* ScTaFeCo (P4mm), (110)-oriented surface, 8.7 Å thick film: DFT (r2SCAN) (remark: doubtful) work function φ 4.09 eV
* TiN, (110)-oriented surface, 13.4 Å thick film: DFT (PBE) work function φ 3.07 eV [measured: TiN (Fm-3m): work function = 3.75 eV]